We ran HSE06+D3 on C₉H₇P₃ in P-1, #2 (ε_biax = +1% in the (001) plane) and found that its longest P–neighbour distance in the first coordination sphere is 1.822 Å and its lattice strain perpendicular to the (001) planes is -0.854 %.
When TaNb₃As₂P₂ in Cm, #8 (ε_biax = +2.25% in the (001) plane) is calculated with r²SCAN, the longest P–neighbour distance in the first coordination sphere is 2.598 Å and the lattice strain perpendicular to the (001) planes is -1.798 %.